First-principles data

r2SCAN+rVV10 gives a surface O atom (bonded to 3 Mo, and to Si of the adsorbate; 0.3 Å above the adsorbate-free surface's top heavy atom) beside reacted SiCl4 (split into Cl3Si (on O) and Cl (on Mo)) on half-monolayer (2×1) phase of O in triply coordinated sites on Mo(110) (θ = 0.89 nm⁻²) (remark: other products may be lower) a shortest bond length O-Mo of 2.17 Å, a longest bond length O-Mo of 2.27 Å and a bond length O-Si (to the adsorbate) of 1.64 Å.